formula & space group & case & theory & remark & result & measured \\
\hline
Fe & I4/mmm & neutral H interstitial, 32-atom cell & DFT (PBE) & doubtful & largest local spin magnetic moment μ$_{spin}$ 1.712 μB & - \\
GaAlNAs & P3m1 & (11-20) surface, 3.6 Å film & DFT (PBEsol) & - & average nearest-neighbour interatomic distance 1.960 Å; height difference between the highest and lowest nuclei in the film 2.903 Å; minimum distance between any two atoms 1.801 Å & - \\
B$_6$N$_3$SbP$_2$ & #157 & - & PBE+rVV10L & doubtful: it includes the strain energy of another functional's geometry & formation energy per atom 0.10 eV/atom & - \\
Ni$_2$Cu$_3$ & #71 & - & MACE-MPA-0 (machine-learned potential) & without LO-TO splitting & highest phonon wavenumber at q = 0 (without LO–TO splitting) 237 1/cm & - \\
ordered PtGe$_{0.5}$Si$_{0.5}$(010) surface & #11 & 5.5 Å thick & DFT (PBE) & - & WF 4.75 eV & - \\
MgAl$_2$ & #164 & - & rSCAN & - & calculated energy gap 0.00 eV & - \\
In2CS & P3m1 & neutral In vacancy (4-fold site), 36-atom cell, from the pure elements & r2SCAN meta-GGA & doubtful: it includes the strain energy of another functional's geometry & E$_f$ 2.07 eV & - \\
La$_2$CuAl$_7$ & #99 & Ba substituting for La (Ba$_\text{La}$) (next to 16 Al), Ba doping level: 10% & DFT (PBEsol) & - & near-Fermi-level density of states (DOS, window half-width ≈ 0.4 eV) 0.344 states/eV per atom & - \\
In3GaTe2Se2 & P3m1 & neutral Ga vacancy, 32-atom cell, from the pure elements & revPBE+D3 & doubtful: it includes the strain energy of another functional's geometry & E$_f$ 2.22 eV & - \\
Ti2CO & R-3m & (10-10) surface, 4.3 Å film & DFT (PBEsol) & - & WF 4.15 eV & - \\
AgCl(10$\bar{1}$0) surface & #186 & 14.6 Å thick & rSCAN & - & electron affinity χ 4.86 eV & AgCl (Fm-3m): electron affinity 3 eV \\
wurtzite InSb(10$\bar{1}$0) surface & #186 & 12.0 Å thick & DFT (PBEsol) & - & average nearest-neighbour interatomic distance 2.798 Å; height difference between the highest and lowest nuclei in the film 9.939 Å; minimum distance between any two atoms 2.751 Å & - \\
CoNiTi$_2$O$_6$ & #146 & - & r2SCAN meta-GGA & - & largest local spin magnetic moment μ$_{spin}$ 2.521 μB & - \\
In3Al2GaN6 & P31m & - & PET-OMat-S (machine-learned potential) & - & bulk modulus B 144 GPa & - \\
WN & - & thin (11$\bar{2}$0)-oriented layer, about 7 Å thick, with tantalum in place of the outermost tungsten & vdW-DF-cx & - & calculated energy gap 0.00 eV & - \\
hcp Al(10$\bar{1}$0) surface & - & 14.8 Å thick & r2SCAN meta-GGA & - & WF 4.30 eV & Al (Fm-3m): work function 4.1 eV (gate electrode metal) \\
Se & #152 & Sb on a lattice site (Sb$_\text{Se}$), 1 in every 27 substituted & PET-OMat-S+D3(BJ) (machine-learned potential) & - & ΔE$_{sub}$ 0.09 eV & - \\
Fe$_2$CoNi(110) surface & #123 & 8.1 Å thick & DFT-LDA & doubtful: it includes the strain energy of another functional's geometry & γ$_{surf}$ 2.46 J m-2 & - \\
monoclinic Ga$_2$O$_3$ & - & neutral O interstitial (O$_\text{i}$), 30 atoms per supercell & r2SCAN+rVV10 & - & calculated maximum bandgap in the neighbourhood of the Fermi energy 2.773 eV; calculated HOMO-LUMO energy gap ΔE$_{HL}$ 2.773 eV & undoped Ga2O3 (β, C2/m): band gap 4.8 eV (298 K) \\
NaPt$_3$B & #191 & Pd substituting for Pt (Pd$_\text{Pt}$), 1 in every 18 substituted & r2SCAN meta-GGA & - & near-Fermi-level density of states (DOS, window half-width ≈ 0.4 eV) 0.271 states/eV per atom & - \\
NbVO$_5$(010) surface & #8 & 3.7 Å thick & RPBE & - & valence band maximum below the vacuum level 6.60 eV & - \\
ZrTi$_2$O(100) surface & #65 & 7.0 Å thick & DFT (PBE) & - & near-Fermi-level density of states (DOS, window half-width ≈ 0.2 eV) 1.262 states/eV per atom & - \\
W$_4$TaMo$_3$ & #6 & - & DFT (PBE) & - & formation energy per atom 0.08 eV/atom & - \\
CuPt-ordered In$_{0.5}$Ga$_{0.5}$Sb & #160 & Sn substituting for In (Sn$_\text{In}$), 1 in every 7 substituted & RPBE & doubtful & ΔE$_{sub}$ 0.33 eV & - \\